Calculated properties

compound	space group	case	functional	calculated band gap [eV]
Mg4AgGa5(110) surface	P4/mmm	8.4 Å thick	hybrid DFT (HSE06)	0.00